DFT results

transition state for diffusion of H into the N-terminated ε-TaN(10-11) surface, 1.2 H atoms/nm², between its most stable site on the surface and that up to 2.15 Å deep by rev-vdW-DF2 → lower of the two H vibrational frequencies perpendicular to the path (host atoms fixed) 1581 1/cm, higher frequency of the two H modes orthogonal to the reaction coordinate in a rigid host 1941 1/cm